Calculated properties

Formula; Case; Theory; Remark; Interlayer binding energy per unit area per interface [meV/Å^2]
6L-MoS2, AbA CaC AbA CaC AbA BcB stacked; registry given bottom first, anions in caps; r2SCAN+rVV10; not checked against measurements; 22.17
4L-WSe2 with the stacking sequence AbA-CaC-AbA-BaB; registry given bottom first, anions in caps; rev-vdW-DF2; "not checked against measurements; sensitive to the choice of valence shells"; 22.65